Simulation summary

Crystal, System, Functional, Remark, Result
gaseous ClOF, name: fluorooxochlorine, ωB97X-D3(BJ), -, zero-point vibrational energy 0.133 eV
gaseous Ni(NH2)2⁺, "doublet, cation of: diamidonickel", ωB97X-D3(BJ), a ground state's spin is unsure, zero-point vibrational energy 1.343 eV; lowest vibrational frequency in the harmonic approximation 94 cm-1; max. harmonic vib. freq. 3597 cm-1
gaseous ZnMe(OPh), name: methyl(phenoxo)zinc, ωB97X-D3(BJ), -, zero-point vibrational energy 3.563 eV
gaseous MgCl(NHtBu)⁻, "doublet, anion of: (tert-butylamido)chloromagnesium", ωB97X-D3(BJ), -, zero-point vibrational energy 3.760 eV
gaseous tBuSH⁻, "doublet, in loosely held pieces, anion of: tert-butanethiol", ωB97X-D3(BJ), the ion is at best metastable, zero-point vibrational energy 3.396 eV
gaseous Ru(OMe)2⁺, "doublet, cation of: dimethoxoruthenium", ωB97X-D3(BJ), a ground state's spin is unsure, zero-point vibrational energy 2.282 eV
gaseous RuCl2(CO)4⁺, "doublet, cation of: tetracarbonyldichlororuthenium", ωB97X-D3(BJ), -, zero-point vibrational energy 1.021 eV
gaseous LaMe, name: methyllanthanum, ωB97X-D3(BJ), -, zero-point vibrational energy 0.877 eV; lowest vibrational frequency in the harmonic approximation 272 cm-1; max. harmonic vib. freq. 3090 cm-1
gaseous TiEtCl3, name: trichloro(ethyl)titanium, ωB97X-D3(BJ), -, zero-point vibrational energy 1.871 eV
gaseous SiCpH3⁻, "doublet, anion of: (cyclopentadienyl)silane", ωB97X-D3(BJ), the ion is at best metastable, zero-point vibrational energy 2.832 eV
gaseous Ge(OH)3, name: trihydroxogermanium, ωB97X-D3(BJ), -, zero-point vibrational energy 1.082 eV; lowest vibrational frequency in the harmonic approximation 77 cm-1; max. harmonic vib. freq. 3881 cm-1
gaseous W(CO)(PH3), name: carbonyl(phosphine)tungsten, ωB97X-D3(BJ), -, zero-point vibrational energy 0.979 eV; lowest vibrational frequency in the harmonic approximation 75 cm-1; max. harmonic vib. freq. 2440 cm-1